First-principles data

crystal, case, method, remark, result
formation of O2* and O* from O3* on the Ru(0001) slab with Cp preadsorbed at a surface density of 1.9 nm⁻², cell cross-section 1.59 nm^2, rev-vdW-DF2, "this method missed its lab check on clean surfaces' barriers; an adsorbed state may be short-lived; no saddle, as the path falls straight to the products; a reactant or product has no intact minimum", maximum energy along the proposed path relative to the separately adsorbed products 2.95 eV
the reaction SiH4* → SiH3* + H* on Si-terminated C54-TiSi2(111) precovered with 3.7 N(CH3)2 per nm², 1.36 nm² cell, r2SCAN+rVV10//rev-vdW-DF2, "the same calculation in rev-vdW-DF2 missed its lab check on clean surfaces' barriers; the barrier may be far too high, as the top wasn't joined to the reactant; no saddle, as the path falls straight to the products", maximum energy along the proposed path relative to the separately adsorbed products 0.80 eV; E_max(proposed path) − E(gas-phase reactant) 0.17 eV